Computed values

monoclinic HfO2(001) on amorphous SiO2, Hf atom (bonded to 6 O at 1.91 to 2.20 Å; 6.0 Å from the defect's centre; 1.7 Å into the monoclinic HfO2 from the interface) at interstitial H (charge -1; 4.2 Å into the monoclinic HfO2 from the interface) in a stack
functional: PBEsol ΔSCF on HSE06 geometries
remark: atoms' shifts narrowly missed their lab check; one small model of the interface; the frozen core made Hf's shifts 21% too large in test molecules
Hf 4f BE shift vs. the mean BE inside defect-free m-HfO2: -0.43 eV
Hf 4f core-level shift in the initial-state approximation, referenced to the average over interior sites of defect-free m-HfO2: -0.61 eV
final-state contribution to the Hf 4f core-level shift relative to the average line inside defect-free monoclinic HfO2: 0.18 eV

(100)-oriented orthorhombic Hf0.5Zr0.5O2 on amorphous SiO2, Hf atom (bonded to 7 O at 2.07 to 2.25 Å; 5.8 Å from the defect's centre; 3.7 Å into the orthorhombic Hf0.5Zr0.5O2 from the interface) at interstitial H (charge +1; 3.9 Å into the orthorhombic Hf0.5Zr0.5O2 from the interface) in a stack
functional: r²SCAN ΔSCF on HSE06 geometries
remark: atoms' shifts narrowly missed their lab check; one small model of the interface; the alloy is an ordered stand-in; the frozen core made Hf's shifts 21% too large in test molecules
Hf 4f core-level binding-energy shift relative to the mean line inside the defect-free orthorhombic Hf0.5Zr0.5O2: 0.11 eV

amorphous HfO2 film on amorphous InGaZnO4, Hf atom (bonded to 8 O at 2.09 to 2.75 Å; 1.8 Å from the defect's centre; 1.2 Å into the amorphous HfO2 from the interface) at an O vacancy (charge +2; 1.9 Å into the amorphous HfO2 from the interface) in a stack
functional: r²SCAN ΔSCF on HSE06 geometries
remark: atoms' shifts narrowly missed their lab check; one small model of the interface; includes a wider rearrangement of the stack; atoms move off their sites; the defect has rebonded away from its first site; the frozen core made Hf's shifts 21% too large in test molecules
ΔEB(Hf 4f) referenced to the average line position inside the a-HfO2 layer without the defect: 0.43 eV